First-principles data

formula; symmetry; case; theory; remark; formation energy with the Fermi level at midgap [eV]; favoured charge state with the Fermi energy at the middle of the band gap [e]
monoclinic HfO2; P21/c; Zr on Hf's site, with the pure elements as reservoirs; rev-vdW-DF2 with HSE06 band edges; not checked against measurements; 0.14; 0.00